DFT results

compound, system, method, remark, result
amorphous InGaZnO4 with a low mass density of 5.24 g cm⁻³, "Ga atom (neighbours O at 1.87, 1.96, 2.13 and 2.21 Å; nearest metal Zn at 3.02 Å; 1.76 Å from the defect) with the most spin in its sphere at an O vacancy (charge +1; the missing O was bonded to 2 Ga and 1 Zn; nearest metals Ga at 1.8 Å, Zn at 2.1 Å, Ga at 2.5 Å, In at 3.4 Å and In at 3.7 Å)", r2SCAN meta-GGA, not checked against measurements; a learned potential made the glass; this method's Ga and In couplings were 30 to 70% too small in two measured radicals; the isotropic part lacks core polarization; this form is never the stable one in HSE06, isotropic ⁶⁹Ga hyperfine coupling 3341 MHz; principal ⁶⁹Ga hyperfine value (smallest in size) 3274 MHz; principal ⁶⁹Ga hyperfine value (middle in size) 3278 MHz; principal ⁶⁹Ga hyperfine value (largest in size) 3469 MHz
"Cu single atom + V_Se(top) + V_Se(bottom), nearest pair, in free-standing 1T-HfSe2 monolayer", -, RPBE on r2SCAN+rVV10 geometries, not checked against measurements; the empty opening is metastable; leaving the opening costs more, barrier to pass through the sheet from where it lands 0.66 eV
asymmetric 43.2° grain boundary (5 -8 4)/(-10 -2 1) (Σ35) in CsCl-type IrAl, -, r2SCAN meta-GGA, -, excess volume per area 0.46 Å; shortest Al-Al distance 2.56 Å; shortest Al-Ir distance 2.40 Å; shortest Ir-Ir distance 2.65 Å
amorphous oxide with a metal composition of In:Ga:Zn = 5:1:6, "In atom (with a share of the trapped electrons; neighbours O at 2.10, 2.10 and 2.13 Å; nearest metal Ga at 2.59 Å; 1.78 Å from the defect) at an O vacancy (charge 0; the missing O was bonded to 2 In and 1 Ga; nearest metals Ga at 1.5 Å, In at 1.8 Å, Zn at 3.2 Å, In at 3.3 Å and Zn at 3.4 Å)", LAK on r2SCAN geometries, "such values missed their lab check, which had only other elements; a learned potential made the glass; includes a lasting rearrangement of the glass", quadrupole coupling C_Q of ¹¹⁵In -260 MHz; field-gradient asymmetry η 0.76
elementary step SiCl3OC(CH3)(CHC(CH3)(O))* → acac* + SiCl3* over the Ni/Si-terminated NiSi(111) slab, acac: acetylacetonate, harmonic transition-state theory on optB88-vdW//rev-vdW-DF2, "the same calculation in rev-vdW-DF2 missed its lab check on barriers; a lower, chelated state may have been missed; only an estimate, as no saddle converged", log10 of the forward rate constant in s⁻¹ (200 °C) 0.4; log10 of the forward rate constant in s⁻¹ (300 °C) 2.5; log10 of the forward rate constant in s⁻¹ (400 °C) 4.1
Ta(CH3)3(NH3)Cl2/ε-TaN(10-11) (N-terminated surface), -, rev-vdW-DF2, "some starts fell apart, so it may be short-lived", net Bader charge on the adsorbate -0.67 e; work function change on adsorption (one adsorbate per 1.12 nm²) -0.10 eV; highest harmonic wavenumber of the adsorbate 3448 cm-1
"La-doped monoclinic HfO2 (P21/c) with 6.25% of cation sites doped, charge-compensating O vacancies on 1.56% of O sites and uncompensated O vacancies on a further 1.56%", "fully relaxed, single Hf30La2O62 SQS", r2SCAN+rVV10, not checked against measurements, mean static permittivity (at fixed strain) 18.5; mean optical permittivity 4.90; lowest principal static permittivity (at fixed strain) 15.4; middle principal static permittivity (at fixed strain) 19.1; highest principal static permittivity (at fixed strain) 20.9
amorphous oxide with a metal composition of In:Ga:Zn = 2:1:1, "O atom (bonded to 1 In and 3 Zn at 1.93 to 2.24 Å), quenched, defect-free, sample ID 6", HSE06 on r2SCAN geometries, such values missed their lab check; a learned potential made the glass, quadrupole coupling C_Q of ¹⁷O 4.43 MHz
Ru(0001) (clean surface), "C atom (bonded to 3 H and C, and to Ru of the surface) of intact adsorbed acetylacetone (enol), adsorbate coverage of 0.99 per nm²", RPBE ΔSCF on r2SCAN+rVV10 geometries, "its lab check passed, but had no case like this", "core-level C 1s binding energy (from the Fermi level, calibrated to one measured line) 284.98 eV"
gaseous IrMe, name: methyliridium, ωB97M-V//ωB97X-D3(BJ), -, ground-state spin multiplicity 3
Ni(CO)4(g) + 2/3 Si3H8(g) → NiSi2(s) + 4 CO(g) + 8/3 H2(g), -, ωB97M(2) with measured sublimation enthalpies and rev-vdW-DF2's formation energy of the solid, the same calculation in ωB97M-V missed its lab check, reaction enthalpy at 298 K 2.36 eV
gaseous tris(trimethylsilyl)antimony (Sb(SiMe3)3), "Si atom (bonded to 3 C and Sb; one of 3 alike), isolated molecule", r2SCAN ΔSCF on r2SCAN+rVV10 geometries, "its lab check passed, but lacked some of these elements", "core-level Si 2p3/2 binding energy (from the vacuum level, calibrated to one measured line) 105.35 eV; core-level Si 2p3/2 binding-energy shift (relative to Si bonded to 4 H in gaseous SiH4) -1.75 eV; initial-state part of the Si 2p3/2 shift (relative to Si bonded to 4 H in gaseous SiH4) -0.35 eV; final-state (screening) part of the Si 2p3/2 shift (relative to Si bonded to 4 H in gaseous SiH4) -1.40 eV"
bare W(110) slab, "(cyclopentadienyl)tris(dimethylamido)hafnium adsorbed on a full inhibitor layer of hexafluoroacetylacetone (enol) (bound by Hhfac → C5HO2F6* + ½ H2; 2.0 per nm²), surface cell area 1.48 nm²", transition-state theory on rev-vdW-DF2//r2SCAN+rVV10, not checked against measurements; with estimated vibrations, Arrhenius activation energy of molecular desorption (250 °C) 0.71 eV; log10 of the rate constant of molecular desorption in s⁻¹ (150 °C) 10.7; log10 of the rate constant of molecular desorption in s⁻¹ (250 °C) 12.3
the gas-phase reaction Al(vinyl)3 → Al(vinyl)2 + vinyl, -, PBE0-D3(BJ), -, Al-C distance to the leaving ligand in the reactant 1.943 Å; total Wiberg-Mayer bond order to the leaving ligand 0.84; relaxed force constant of the bond that breaks 245 N/m; Bader charge on the leaving ligand in the reactant -0.77 e; electronic dissociation energy to unrelaxed fragments 408 kJ/mol
reaction AlH(hfac)* → Al(hfac)* + H* on Rh(111), hfac: hexafluoroacetylacetonate, rev-vdW-DF2, this method missed its lab check, activation barrier from the adsorbed reactant 0.09 eV
bare W(110) versus amorphous Si3N4 with 4.3 NH2 and 4.3 NH per nm², "initial uptake of MoCl5 after the inhibitor trichloro(propyl)silane (100 Pa; a full layer wherever it stays), precursor pressure at the surface 10 Pa", transition-state theory on rev-vdW-DF2//r2SCAN+rVV10 (no better than guessing on published processes), "this method missed its lab check on sticking probabilities; first steps on ideal surfaces, not a film's selectivity; one patch of a glass that a learned potential made; the slab has a lower form; this approach missed its lab check on selectivity; uptake on Si3N4 is rough; uptake on W(110) is rough", log10 of the uptake rate on W(110) over that on Si3N4 (250 °C) 18.7
A-La2O3, "carbon-for-lanthanum substitution (C_{La}), charge +3, spin 1, about C1 symmetry, nucleus: O with 1 C at 1.28 Å and 3 La at 2.67 to 3.18 Å, 3.13 Å from the atom with the most spin", HSE06 hybrid DFT, "a lower, rearranged state exists; not fully relaxed", isotropic ¹⁷O hyperfine coupling a -7.91 MHz; axial ¹⁷O hyperfine coupling b (A∥ = a + 2b) -3.39 MHz; net spin on the atom (in its Voronoi cell) 0.047 electrons; net s spin on the atom (in its PAW sphere) 0.002 electrons; net p spin on the atom (in its PAW sphere) 0.043 electrons
"pair of bare Ru(0001) and, as its reference, amorphous HfO2 with 6.7 OH/nm²", "initial uptake of tetrakis(tert-butoxo)hafnium after the inhibitor 3-hexyne (100 Pa; a full layer wherever it stays), precursor pressure at the surface 10 Pa", transition-state theory on optB88-vdW//r2SCAN+rVV10 (no better than guessing on published processes), "r2SCAN+rVV10 missed its lab check on sticking probabilities; first steps on ideal surfaces, not a film's selectivity; one patch of a glass that a learned potential made; this approach missed its lab check on selectivity; uptake on Ru(0001) is rough", log10 of the uptake rate on Ru(0001) over that on HfO2 (150 °C) -22.7; log10 of the uptake rate on Ru(0001) over that on HfO2 (250 °C) -20.2; log10 of the uptake rate on Ru(0001) over that on HfO2 (350 °C) -18.5
"Ge-H bond breaking in Ge(OH)3-H (etch species: HF2⁻, solvent: water)", "3 extra explicit H2O, [etchant] = 1 M, associative pathway", DLPNO-CCSD(T)/CBS//B3LYP-D4 plus ωB97M-V/SMD solvation, this method missed its lab check; the change with temperature is unreliable; ωB97M-V's barriers for Ge and SiGe are far above those from measured etch rates, "log10 of the Eyring rate per bond in s⁻¹ (80 °C, 1 mol/L of etchant) -7.7"
"F–Os pair (neutral atoms, isolated)", "lowest potential curve found, separated-atom asymptote set to zero", scalar-relativistic PBE0, not checked against measurements, interaction energy (0.5 Å apart) 1000.9 eV; interaction energy (0.6 Å apart) 539.8 eV; interaction energy (0.7 Å apart) 297.2 eV
amorphous SiO2 film surface with an areal OH density of 4.1/nm², "TiBr4 adsorbed, surface cell area 1.45 nm²", transition-state theory on r2SCAN+rVV10, not checked against measurements; one patch of a glass that a learned potential made; the reference surface relaxed to a lower form; the slab has a lower form, Arrhenius activation energy of molecular desorption (250 °C) 0.66 eV; log10 of the prefactor of molecular desorption in s⁻¹ (250 °C) 17.4; log10 of the rate constant of molecular desorption in s⁻¹ (150 °C) 9.6; log10 of the rate constant of molecular desorption in s⁻¹ (250 °C) 11.1; log10 of the rate constant of molecular desorption in s⁻¹ (350 °C) 12.1; log10 of the rate constant of molecular desorption in s⁻¹ (450 °C) 12.8
Langmuir–Hinshelwood step cyclo[C(CHCH3)CHCHCHCH](a) + O(a) → cyclo[C(CHCH2)CHCHCHCH](a) + OH(a) over Co(0001), -, rev-vdW-DF2, this method missed its lab check, activation barrier from the separately adsorbed reactants 0.99 eV
Mo_4/graphene, most stable isomer not lying flat on the surface, r2SCAN+rVV10, -, shortest Mo-Mo distance within the cluster 2.07 Å; shortest distance to a surface C atom 2.34 Å; net Bader charge on the cluster 1.15 e; net Hirshfeld spin moment on the cluster 0.1 μB; adhesion energy against the free cluster frozen in this shape (positive if bound) 2.54 eV
gaseous RhI3, name: rhodium triiodide, r2SCAN-D4//ωB97X-D3(BJ), "not checked against measurements; a ground state's spin is unsure; probably a little low, as the bonds to iodine come out too short", vertical electron affinity 2.71 eV